Computed values

With HSE06 + transition-state theory with a kT/h prefactor, we obtain for regular network O atom close to the interface of amorphous HfO2 on amorphous InGaZn4O7 (4.0 Å into the amorphous InGaZn4O7 from interface 2, total charge +1, reaction: O-H → H on another O, sought towards the channel's middle) (remark: one path at one site in one model; not checked against measurements) a log10 of the zero-point-energy-corrected forward reaction frequency in Hz (s⁻¹) at 125 °C of 10.2 and a log10 of the zero-point-energy-corrected forward reaction frequency in Hz (s⁻¹) at 400 °C of 11.5.